First-principles data

When the gas-phase dissociative electron attachment e⁻ + AsH2(NEt2) → AsH(NEt2) + H⁻ is calculated with r²SCAN-D4//ωB97X-D3(BJ) (remark: not checked against measurements), the reaction threshold energy from thermochemistry at 0 K is 2.01 eV.

When the dipolar dissociation (DD) channel e⁻ + C2F5Cl → [CF3]⁻ + [CF2Cl]⁺ + e⁻ (gas phase) (parent molecule: chloropentafluoroethane) is calculated with ωB97M-V//ωB97X-D3(BJ) (remark: not checked against measurements), the reaction threshold energy from thermochemistry at 0 K is 10.57 eV.

We ran PBE0-D3(BJ)//ωB97X-D3(BJ) on the gas-phase dissociative ionization e⁻ + InH3(NMe3) → InH2(NMe3) + H⁺ + 2 e⁻ (remark: not checked against measurements) and found that its reaction threshold energy from thermochemistry at 0 K is 16.69 eV.

We ran B2GP-PLYP-D3(BJ)//ωB97X-D3(BJ) on the gas-phase electron-impact dissociative ionization LaCl3(PH3) + e⁻ → Cl⁺ + LaCl2(PH3) + 2e⁻ (remark: not checked against measurements) and found that its reaction threshold energy from thermochemistry at 0 K is 18.43 eV.

When the fragmentation of gaseous Ge(SH)2 into Ge(SH) and SH⁻ upon electron capture is calculated with r²SCAN-D4//ωB97X-D3(BJ) (remark: not checked against measurements), the reaction threshold energy from thermochemistry at 0 K is 1.05 eV.

We ran PBE0-D3(BJ)//ωB97X-D3(BJ) on the gas-phase dissociative electron attachment e⁻ + WF5(SMe) → WF4(SMe) + F⁻ (remark: not checked against measurements) and found that its reaction threshold energy from thermochemistry at 0 K is 0.86 eV.

When the gas-phase dissociative ionization e⁻ + InF2(NH2) → InF2⁺ + NH2 + 2 e⁻ is calculated with B2GP-PLYP-D3(BJ)//ωB97X-D3(BJ) (remark: not checked against measurements), the reaction threshold energy from thermochemistry at 0 K is 11.91 eV.

We ran r²SCAN-D4//ωB97X-D3(BJ) on the dipolar dissociation (DD) channel e⁻ + RhF2(OH) → [OH]⁻ + [RhF2]⁺ + e⁻ (gas phase) (remark: not checked against measurements) and found that its reaction threshold energy from thermochemistry at 0 K is 11.37 eV.

When the gas-phase electron-impact dissociative ionization e + TiCl4(CO) → TiCl3(CO)⁺ + Cl + 2e is calculated with PBE0-D3(BJ)//ωB97X-D3(BJ) (remark: not checked against measurements), the reaction threshold energy from thermochemistry at 0 K is 11.41 eV.

When the gas-phase dissociative ionization e⁻ + RuCp(SiH3)(CO)2 → RuCp(SiH3)(CO) + CO⁺ + 2 e⁻ is calculated with PBE0-D3(BJ)//ωB97X-D3(BJ) (remark: not checked against measurements), the reaction threshold energy from thermochemistry at 0 K is 16.07 eV.

When the gas-phase ion-pair formation e⁻ + AlMe3(NMe3) → AlMe3⁻ + NMe3⁺ + e⁻ is calculated with ωB97M-V//ωB97X-D3(BJ) (remark: not checked against measurements), the reaction threshold energy from thermochemistry at 0 K is 9.09 eV.

We ran PBE0-D3(BJ)//ωB97X-D3(BJ) on the gas-phase ion-pair formation e⁻ + AlMe2(NHMe) → AlMe2⁻ + NHMe⁺ (rearranged) + e⁻ (remark: not checked against measurements) and found that its reaction threshold energy from thermochemistry at 0 K is 9.45 eV.

We ran B2GP-PLYP-D3(BJ)//ωB97X-D3(BJ) on the gas-phase dissociative electron attachment e⁻ + Ir(Me-amd)(C2H4)2 → Ir(C2H4)2⁻ + Me-amd (Me-amd: N,N'-dimethylacetamidinato) (remark: not checked against measurements) and found that its reaction threshold energy from thermochemistry at 0 K is 2.86 eV.

We ran B2GP-PLYP-D3(BJ)//ωB97X-D3(BJ) on the dipolar dissociation (DD) channel e⁻ + Rh(SiH3)(CO) → [SiH3]⁻ + [Rh(CO)]⁺ + e⁻ (gas phase) (remark: not checked against measurements) and found that its reaction threshold energy from thermochemistry at 0 K is 9.79 eV.

When the dissociative attachment of a free electron to SiBr3 (gas phase, products SiBr2⁻ and Br) is calculated with PBE0-D3(BJ)//ωB97X-D3(BJ) (remark: not checked against measurements), the reaction threshold energy from thermochemistry at 0 K is 0.81 eV.

We ran PBE0-D3(BJ)//ωB97X-D3(BJ) on the H⁻ + CH2I⁺ ion-pair channel of gas-phase CH3I under electron impact (remark: not checked against measurements) and found that its reaction threshold energy from thermochemistry at 0 K is 12.02 eV.

We ran ωB97M-V//ωB97X-D3(BJ) on the gas-phase dissociative electron attachment e⁻ + NbI2 → NbI⁻ + I (remark: not checked against measurements; a ground state's spin is unsure) and found that its reaction threshold energy from thermochemistry at 0 K is 2.12 eV.

When the gas-phase ion-pair formation e⁻ + SiMe(NH2)2 → Si(NH2)2⁺ + CH3⁻ + e⁻ is calculated with CCSD(T)//ωB97X-D3(BJ) (remark: not checked against measurements), the reaction threshold energy from thermochemistry at 0 K is 9.82 eV.

When the gas-phase electron-impact dissociative ionization La(SiH3)Cl2 + e⁻ → Cl⁺ + La(SiH3)Cl + 2e⁻ is calculated with B2GP-PLYP-D3(BJ)//ωB97X-D3(BJ) (remark: not checked against measurements), the reaction threshold energy from thermochemistry at 0 K is 18.11 eV.

We ran B2GP-PLYP-D3(BJ)//ωB97X-D3(BJ) on gas-phase negative ion formation via e⁻ + AlFBr → AlF + Br⁻ (remark: not checked against measurements) and found that its reaction threshold energy from thermochemistry at 0 K is -0.99 eV.

When the gas-phase dissociative electron attachment e⁻ + Ir(CO)(PH3) → Ir(PH3)⁻ + CO is calculated with ωB97M-V//ωB97X-D3(BJ) (remark: not checked against measurements; a ground state's spin is unsure), the reaction threshold energy from thermochemistry at 0 K is 1.78 eV.

When the Cl⁻ + SiClBrI⁺ ion-pair channel of gas-phase SiCl2BrI under electron impact is calculated with B2GP-PLYP-D3(BJ)//ωB97X-D3(BJ) (remark: not checked against measurements), the reaction threshold energy from thermochemistry at 0 K is 8.38 eV.

We ran r²SCAN-D4//ωB97X-D3(BJ) on the gas-phase electron-impact dissociative ionization GeH(OH)2 + e⁻ → OH⁺ + GeH(OH) + 2e⁻ (remark: not checked against measurements) and found that its reaction threshold energy from thermochemistry at 0 K is 15.86 eV.

We ran r²SCAN-D4//ωB97X-D3(BJ) on the gas-phase electron-impact ion-pair formation C2H6 + e⁻ → CH3⁺ + CH3⁻ + e⁻ (parent molecule: ethane) (remark: not checked against measurements) and found that its reaction threshold energy from thermochemistry at 0 K is 13.74 eV.